DFT results

According to hybrid DFT (HSE06), cesium dititanate (Cs$_{2}$Ti$_{2}$O$_{5}$) in C2/m has a net moment of 0.00 μB/atom.
According to hybrid DFT (HSE06), BiCoTh in F$\bar{4}$3m has a calculated band gap of 1.08 eV.
According to DFT (r2SCAN), ScIrAs in Pnma has an energy of formation of -1.06 eV/atom.
According to r²SCAN+rVV10, AlGePo in R$\bar{3}$m has a density-of-states mass of the electrons of 0.06 mₑ, an electron mass in the lightest direction of 0.06 mₑ, an electron mass in the heaviest direction of 0.13 mₑ, an electrons' distance to the next band at their edge of 0.96 eV, a density-of-states mass of the holes of 0.38 mₑ and a hole mass in the lightest direction of 0.09 mₑ.
At the DFT-PBEsol level, KN$_{6}$Na in P4/mcc shows a density of 2.12 g/cm³.
According to DFT-PBEsol, Cu$_{2}$Sr$_{2}$Tl in R$\bar{3}$m has a density of 6.09 g/cm³ and a states at Fermi level of 0.63 per eV per atom.
According to r²SCAN+rVV10, AuNa$_{3}$Sr in P4mm has an energy of formation of -0.24 eV/atom.
According to r²SCAN+rVV10, CLa$_{3}$Sn$_{3}$Th$_{2}$ in P6$_{3}$/mcm has a density of 7.93 g/cm³, a cohesive energy of 5.51 eV/atom and a states at Fermi level of 0.53 per eV per atom.